Formula	Space group	Functional	Result
Cu3AsS3Se	Amm2	DFT (r2SCAN)	density 4.844 g/cm³; mean distance to the nearest neighbour 2.284 Å; lattice constant a 7.510 Å; lattice constant b 7.573 Å; lattice constant c 10.63 Å
Gd6Cu2ZnAg3	I4mm	DFT (PBEsol)	density 9.071 g/cm³; mean distance to the nearest neighbour 3.044 Å; lattice constant a 4.988 Å; lattice constant c 21.48 Å; mean distance from the Gd site to its first shell of neighbours 3.222 Å